Sc-Ta co-doped m-HfO2 (P21/c), 12.5 cat% Sc and 12.5 cat% Ta, stress-free, one quasi-random Hf24Sc4Ta4O64 cell by r²SCAN+rVV10 → effective CN of Sc 6.4, d_mean(Sc), bond length 2.137 Å, effective CN of Hf 6.7, d_mean(Hf), bond length 2.122 Å, effective CN of Ta 6.6, d_mean(Ta), bond length 2.040 Å
vacancy-compensated Sc-doped Pca2₁ ZrO2, Sc on 6.25% of cation sites and vacancies on 1.56% of O sites, clamped to the polar phase's (001) plane at +2% biaxial strain, in its own lowest orientation, one quasi-random Zr30Sc2O63 cell by r²SCAN+rVV10 → effective CN of Sc 6.0, d_mean(Sc), bond length 2.146 Å, effective CN of Zr 6.5, d_mean(Zr), bond length 2.150 Å, effective CN of O 3.3, d_mean(O), bond length 2.150 Å
tetragonal P42/nmc phase of Hf0.5Zr0.5O2 with Y (3.12% of cation sites) and Sc (3.12% of cation sites), charge-balanced by vacancies on 1.56% of the O sublattice, stress-free, one quasi-random Hf15Zr15YScO63 cell by r²SCAN+rVV10 → effective CN of Sc 6.0, d_mean(Sc), bond length 2.138 Å, effective CN of O 3.4, d_mean(O), bond length 2.152 Å
monoclinic (P21/c) Hf0.5Zr0.5O2 with Sc on 6.25% of the cation sites and Ta on 6.25% of the cation sites, stress-free, one quasi-random Hf14Zr14Sc2Ta2O64 cell by r²SCAN+rVV10 → effective CN of Sc 6.5, d_mean(Sc), bond length 2.146 Å, effective CN of Hf 6.7, d_mean(Hf), bond length 2.126 Å, effective CN of Zr 6.7, d_mean(Zr), bond length 2.138 Å
Sc-doped anatase TiO2 with 1 Sc on the Ti sublattice and 1 H at interstitial sites per 8 f.u., lowest arrangement found, stress-free, space group Cm by r²SCAN+rVV10 (remark: not checked against measurements) → effective coordination number (ECN) of scandium 5.9, maximum displacement of scandium atoms from their ideal sites 0.05 Å, maximum displacement of oxygen atoms from their ideal sites 0.51 Å, average bond length at the H sites 0.975 Å, shortest H–ligand distance 0.975 Å, effective coordination number (ECN) of hydrogen 1
non-polar Pbcn phase of HfO2 with 3.12% of the cations replaced by Sc and 3.12% by Ta, stress-free, one quasi-random Hf30ScTaO64 cell by r²SCAN+rVV10 → effective CN of Sc 5.9, d_mean(Sc), bond length 2.106 Å, effective CN of Hf 5.8, d_mean(Hf), bond length 2.080 Å, effective CN of Ta 5.8, d_mean(Ta), bond length 1.988 Å
polar orthorhombic (Pca21) Hf0.5Zr0.5O2 with Ga on 6.25% of the cation sites, Sc on 6.25% of the cation sites and compensating vacancies on 3.12% of the O sites, stress-free, one quasi-random Hf14Zr14Ga2Sc2O62 cell by r²SCAN+rVV10 (remark: a more distorted form of the stress-free polar phase is lower) → effective CN of Sc 5.7, d_mean(Sc), bond length 2.096 Å, effective CN of O 3.3, d_mean(O), bond length 2.115 Å
perovskite modification of GdScO3, (001) film at -2% biaxial strain, space group P21/m by r²SCAN+rVV10 (remark: not checked against measurements) → effective coordination number (ECN) of scandium 6, maximum displacement of scandium atoms from their ideal sites 0.00 Å, maximum displacement of oxygen atoms from their ideal sites 0.74 Å
vacancy-compensated Sc-doped Pca2₁ Hf0.5Zr0.5O2, Sc on 6.25% of cation sites and vacancies on 1.56% of O sites, clamped to the polar phase's (001) plane at -3% biaxial strain, in its own lowest orientation, one quasi-random Hf15Zr15Sc2O63 cell by r²SCAN+rVV10 → effective CN of Sc 6.2, d_mean(Sc), bond length 2.127 Å, effective CN of Hf 6.7, d_mean(Hf), bond length 2.120 Å, effective CN of Zr 6.7, d_mean(Zr), bond length 2.132 Å
monoclinic (P21/c) HfO2 with Sc on 6.25% of the cation sites and compensating vacancies on 1.56% of the O sites, clamped to the polar phase's (111) plane at +2% biaxial strain, in its own lowest orientation, one quasi-random Hf30Sc2O63 cell by r²SCAN+rVV10 → effective CN of Sc 6.1, d_mean(Sc), bond length 2.123 Å, effective CN of Hf 6.6, d_mean(Hf), bond length 2.120 Å, effective CN of O 3.4, d_mean(O), bond length 2.118 Å
antipolar orthorhombic HfO2 (Pbca) with 3.12% of the cations replaced by Sc and 1.56% of the anions by F, stress-free, one quasi-random Hf31ScO63F cell by r²SCAN+rVV10 → effective CN of Sc 7.0, d_mean(Sc), bond length 2.149 Å, effective CN of Hf 6.8, d_mean(Hf), bond length 2.133 Å, effective CN of O 3.5, d_mean(O), bond length 2.131 Å
zinc blende Al0.67Sc0.33N with O on 12.5% of the anion sites and compensating vacancies on 4.17% of the cation sites, stress-free, one quasi-random Al30Sc16N42O6 cell by r²SCAN+rVV10 → effective CN of Sc 4.1, d_mean(Sc), bond length 2.077 Å, effective CN of Al 4.0, d_mean(Al), bond length 1.894 Å, effective CN of N 3.7, d_mean(N), bond length 1.942 Å
GaN:Sc (66.7 cat%), layered hexagonal structure with the layers fixed flat, stress-free, one quasi-random Sc32Ga16N48 cell by r²SCAN+rVV10 → effective CN of Sc 4.8, d_mean(Sc), bond length 2.147 Å, effective CN of Ga 4.3, d_mean(Ga), bond length 2.042 Å, effective CN of N 4.6, d_mean(N), bond length 2.111 Å
Sc-doped AlN in the planar-constrained layered hexagonal phase (50% cation substitution, dopants sequentially filling neighboring (0001) planes), stress-free, Al24Sc24N48 cell by r²SCAN+rVV10 → effective CN of Sc 4.7, d_mean(Sc), bond length 2.095 Å, effective CN of Al 4.9, d_mean(Al), bond length 2.031 Å, effective CN of N 4.8, d_mean(N), bond length 2.060 Å
antipolar o-HfO2 (Pbca) with 6.25% of cation sites occupied by Sc and 6.25% by Nb, stress-free, one quasi-random Hf28Sc2Nb2O64 cell by r²SCAN+rVV10 → effective CN of Sc 6.8, d_mean(Sc), bond length 2.161 Å, effective CN of Hf 6.8, d_mean(Hf), bond length 2.131 Å, effective CN of Nb 6.7, d_mean(Nb), bond length 2.051 Å
tetragonal (P42/nmc) ZrO2 co-doped with 12.5 at.% Sc and 12.5 at.% Ta (cation basis), stress-free, one quasi-random Zr24Sc4Ta4O64 cell by r²SCAN+rVV10 → effective CN of Sc 6.3, d_mean(Sc), bond length 2.155 Å, effective CN of Zr 6.6, d_mean(Zr), bond length 2.148 Å, effective CN of Ta 5.2, d_mean(Ta), bond length 1.973 Å
t-Hf0.5Zr0.5O2:Sc (P42/nmc) with 12.5% Sc on the cation sublattice and 3.12% charge-compensating V_O on the O sublattice, clamped to the polar phase's (111) plane at -2% biaxial strain, in its own lowest orientation, one quasi-random Hf14Zr14Sc4O62 cell by r²SCAN+rVV10 → effective CN of Sc 6.1, d_mean(Sc), bond length 2.121 Å, effective CN of Hf 6.9, d_mean(Hf), bond length 2.140 Å, effective CN of Zr 6.9, d_mean(Zr), bond length 2.156 Å
antipolar o-Hf0.5Zr0.5O2 (Pbca) with 6.25% Sc cation substitution compensated by 1.56% vacancies on the O sublattice, stress-free, one quasi-random Hf15Zr15Sc2O63 cell by r²SCAN+rVV10 → effective CN of Sc 6.3, d_mean(Sc), bond length 2.141 Å, effective CN of Hf 6.8, d_mean(Hf), bond length 2.131 Å, effective CN of Zr 6.7, d_mean(Zr), bond length 2.144 Å
polar orthorhombic (Pca21) ZrO2 with Sc on 6.25% of the cation sites and Ta on 6.25% of the cation sites, stress-free, one quasi-random Zr28Sc2Ta2O64 cell by r²SCAN+rVV10 → effective CN of Sc 6.6, d_mean(Sc), bond length 2.157 Å, effective CN of Zr 6.7, d_mean(Zr), bond length 2.144 Å, effective CN of Ta 6.6, d_mean(Ta), bond length 2.044 Å
monoclinic (P21/c) HfO2 where Sc occupies 3.12% of the cation sites and H occupies 1.56% of the anion sites, stress-free, one quasi-random Hf31ScO63H cell by r²SCAN+rVV10 → effective CN of Sc 6.8, d_mean(Sc), bond length 2.145 Å, effective CN of Hf 6.7, d_mean(Hf), bond length 2.124 Å, effective CN of O 3.5, d_mean(O), bond length 2.126 Å
antipolar orthorhombic (Pbca) HfO2 with Sc on 18.8% of the cation sites and compensating vacancies on 4.69% of the O sites, stress-free, one quasi-random Hf26Sc6O61 cell by r²SCAN+rVV10 → effective CN of Sc 6.0, d_mean(Sc), bond length 2.126 Å, effective CN of Hf 6.6, d_mean(Hf), bond length 2.122 Å, effective CN of O 3.4, d_mean(O), bond length 2.123 Å
m-Hf0.5Zr0.5O2 (space group P21/c) with substitutional Gd at 3.12% and Sc at 3.12% of cation sites plus charge-compensating vacancies at 1.56% of O sites, stress-free, one quasi-random Hf15Zr15GdScO63 cell by r²SCAN+rVV10 → effective CN of Sc 5.9, d_mean(Sc), bond length 2.112 Å, effective CN of O 3.4, d_mean(O), bond length 2.135 Å
polar orthorhombic (Pca21) ZrO2 with Sc on 3.12% of the cation sites and V on 3.12% of the cation sites, stress-free, one quasi-random Zr30ScVO64 cell by r²SCAN+rVV10 → effective CN of Sc 6.6, d_mean(Sc), bond length 2.158 Å, effective CN of Zr 6.6, d_mean(Zr), bond length 2.140 Å, effective CN of V 4.8, d_mean(V), bond length 1.846 Å
anatase TiO2 supercell of 8 formula units with 1 Sc and 1 V substituting for Ti, lowest arrangement found, stress-free, space group P-42m by r²SCAN+rVV10 (remark: not checked against measurements) → effective coordination number (ECN) of scandium 6, maximum displacement of scandium atoms from their ideal sites 0.00 Å, average bond length at the V sites 1.856 Å, shortest V–ligand distance 1.820 Å, effective coordination number (ECN) of vanadium 5.6, maximum displacement of vanadium atoms from their ideal sites 0.00 Å
Pca2₁ Hf0.5Zr0.5O2 with Sc on 12.5% and Nb on 12.5% of the cation sites, stress-free, one quasi-random Hf12Zr12Sc4Nb4O64 cell by r²SCAN+rVV10 → effective CN of Sc 6.6, d_mean(Sc), bond length 2.152 Å, effective CN of Hf 6.7, d_mean(Hf), bond length 2.129 Å, effective CN of Zr 6.7, d_mean(Zr), bond length 2.139 Å